Computed values

Formula  Symmetry  Method  Result
CaSn(H2PO2)6  R-3  r2SCAN+rVV10  Ca-projected mean phonon frequency 220 cm-1; Sn-projected mean phonon frequency 201 cm-1; H-projected mean phonon frequency 1402 cm-1; P-projected mean phonon frequency 491 cm-1; O-projected mean phonon frequency 463 cm-1
Na2NiV2O4F6·2H2O  P21/c  r2SCAN+U  Na-projected mean phonon frequency 191 cm-1; Ni-projected mean phonon frequency 212 cm-1; V-projected mean phonon frequency 394 cm-1; O-projected mean phonon frequency 444 cm-1; H-projected mean phonon frequency 1695 cm-1; F-projected mean phonon frequency 303 cm-1